First-principles data

| formula | system | theory | remark | vibrational frequency in the harmonic approximation [cm-1] |
|---|---|---|---|---|
| amorphous SiO2 with 4.1 OH/nm² | loss peak (mostly the C-C stretch of CH3 bonded to C) in the infrared difference spectrum (after less before, reacting groups only, field normal to the surface, 20 cm-1 line width) of the step (O)2Hf(NEtMe)2* + H2O → (O)2Hf(NEtMe)(OH)* + HNEtMe (earlier: Hf(NEtMe)4 binds at O-H and loses NEtMe as HNEtMe, then the grafted group loses NEtMe as HNEtMe to another O-H), cell area 1.5 nm² | r²SCAN+rVV10 | such values missed their lab check in r2SCAN+rVV10; one small patch, and a learned potential made the glass; the product may have lower forms | 1047 |